Simulation summary

| Formula | Symmetry | Method | Remark | Mixing enthalpy (reference states: Ta and Nb, both in space group Im-3m) [meV/atom] |
|---|---|---|---|---|
| ordered Ta$_{0.5}$Nb$_{0.5}$ | Pm-3m | optB88-vdW | doubtful: it includes the strain energy of another functional's geometry | -3.090 |